First-principles data

Q: What does MACE-MPA-0 (machine-learned potential) give for CdZn₄Se₃Te₂ in Cm?
A: The formation energy is -0.59 eV/atom.

Q: What does HSE give for PtRh3Al4 in Im-3m?
A: The formation energy is -1.26 eV/atom.

Q: What does GGA-PBEsol give for Mn₂FePd₆ in Fmmm (remark: not the ground state)?
A: The formation energy is -0.09 eV/atom.

Task: estimate the HSE result for Ca₃Hf₂S₇ in I4/mmm.
Answer: formation energy -1.77 eV/atom

Task: estimate the MACE-MPA-0 (machine-learned potential) result for SrCo₂GeP in Cm.
Answer: formation energy -0.64 eV/atom

Q: What does LDA give for LaGeTaO₆ in P4₂nm (remark: doubtful: it includes the strain energy of another functional's geometry)?
A: The formation energy is -2.85 eV/atom.

Q: What does PET-OMat-S (machine-learned potential) give for Mo₄Mn₅CrCo₂ in C2/m?
A: The formation energy is -0.07 eV/atom.

Q: What does r²SCAN give for Lu₂AsTe in P3̄m1?
A: The formation energy is -1.51 eV/atom.

Q: What does BLYP give for IrPt₂CoAl₄ in Cmmm (remark: doubtful: it includes the strain energy of another functional's geometry)?
A: The formation energy is -0.82 eV/atom.

Q: What does GGA-PBEsol give for CuSbS in Pmn21?
A: The formation energy is -0.15 eV/atom.

Q: What does LDA give for Ti₂Mn₄Al₃ in P3̄m1 (remark: doubtful: it includes the strain energy of another functional's geometry)?
A: The formation energy is -0.31 eV/atom.

Task: estimate the LDA result for Ti2NbRuN4 in P-6m2 (remark: doubtful: it includes the strain energy of another functional's geometry).
Answer: formation energy -1.22 eV/atom

Task: estimate the GGA-PBEsol result for Li3CrO3H3 in R3.
Answer: formation energy -1.16 eV/atom

Q: What does vdW-DF2 give for Ti₂InN in R3m (remark: doubtful: it includes the strain energy of another functional's geometry)?
A: The formation energy is -0.95 eV/atom.

Q: What does RPA@r2SCAN give for cesium niobate (CsNbO₃) in P4mm?
A: The formation energy is -2.60 eV/atom.

Q: What does HSE give for PbHg₂ZnTe₄ in P4̄m2?
A: The formation energy is -0.32 eV/atom.